{"compound": "SrGdAgSe2S", "space_group": "Cmcm", "method": "r2SCAN+rVV10", "max. atomic-sphere spin moment ms [Bohr magnetons]": 6.98, "energy difference E_non-AM − EAM between the most stable non-altermagnetic and altermagnetic orders [meV per magnetic atom]": -0.6}
{"compound": "La₃Ta₂N₆", "space_group": "No. 139", "method": "r²SCAN", "shear modulus [GPa]": 90.1, "Young's modulus of elasticity [GPa]": 230, "Poisson's ratio ν": 0.28, "volumetric mass density [g/cm3]": 8.57, "incompressibility K [GPa]": 171, "universal elastic anisotropy (AU)": 0.26}
{"compound": "TaAgAu₄", "space_group": "No. 123", "method": "r²SCAN", "ΔHf [eV atom⁻¹]": -0.07}
{"compound": "TiRh₃Zn₂", "space_group": "No. 65", "method": "r²SCAN", "mean Ti Bader volume [Å3]": 8.8, "mean Rh Bader volume [Å3]": 17.1, "mean Zn Bader volume [Å3]": 10.9}
{"compound": "AgCrSnSe₃", "space_group": "No. 63", "method": "r²SCAN", "mean Bader effective charge QB of Ag [e]": 0.20, "mean Bader effective charge QB of Cr [e]": 1.28, "mean Bader effective charge QB of Sn [e]": 0.93, "mean Bader effective charge QB of Se [e]": -0.80}
{"compound": "NaHgRhF6", "space_group": "P-31c", "method": "r²SCAN", "conduction-band effective mass [m_e]": 1.40}
{"compound": "Hf₂ZnB₂", "space_group": "No. 65", "method": "r²SCAN", "DOS at the Fermi level [per eV per atom]": 0.19}
{"compound": "CaZnCoF₆", "space_group": "No. 163", "method": "HSE", "computed lowest direct bandgap [eV]": 5.16}